First-principles data

crystal  method  net Bader charge on the adsorbate [e]  work function change on adsorption (one adsorbate per 1.35 nm²) [eV]  highest harmonic wavenumber of the adsorbate [cm-1]
CCN adsorbed on Ru(10-15)  rev-vdW-DF2  -1.01  0.14  1758